Simulation summary

atomic Al adlayer on Rh(100) (supercell area of 1.16 nm²) was studied in r2SCAN+rVV10//rev-vdW-DF2 (remark: not checked against measurements), where its mean formation energy per adsorbate (0.9 per nm², against Al(s)) equals -1.82 eV, its mean formation energy per adsorbate (3.4 per nm², against Al(s)) equals -1.84 eV, its mean formation energy per adsorbate (5.2 per nm², against Al(s)) equals -1.82 eV, its mean formation energy per adsorbate (6.9 per nm², against Al(s)) equals -1.82 eV, its mean formation energy per adsorbate (8.6 per nm², against Al(s)) equals -1.78 eV and its mean formation energy per adsorbate (10.3 per nm², against Al(s)) equals -1.73 eV.

surface-bound HCOO on the (100) facet of iridium (supercell area of 1.19 nm²) was studied in r2SCAN+rVV10//rev-vdW-DF2, where its mean formation energy per adsorbate (0.8 per nm², against H2O(g), CH4(g) and H2(g)) equals 1.04 eV, its mean formation energy per adsorbate (2.5 per nm², against H2O(g), CH4(g) and H2(g)) equals 1.02 eV, its mean formation energy per adsorbate (3.4 per nm², against H2O(g), CH4(g) and H2(g)) equals 0.99 eV, its mean formation energy per adsorbate (5.0 per nm², against H2O(g), CH4(g) and H2(g)) equals 1.00 eV, its mean formation energy per adsorbate (6.7 per nm², against H2O(g), CH4(g) and H2(g)) equals 0.99 eV and its mean formation energy per adsorbate (7.6 per nm², against H2O(g), CH4(g) and H2(g)) equals 1.23 eV.